Q: What does rev-vdW-DF2 give for decomposition of surface-bound Mo(cyclo-CCHCHCHCH) to adsorbed Mo and adsorbed cyclo-CCHCHCHCH on molybdenum (321) (remark: this method missed its lab check)?
A: The activation barrier from the adsorbed reactant is 0.52 eV.

Q: What does rev-vdW-DF2 give for the CHCHO* fragmentation step giving HCO* + CH* on an Ru(0001) slab (remark: this method missed its lab check)?
A: The activation barrier from the adsorbed reactant is 0.44 eV.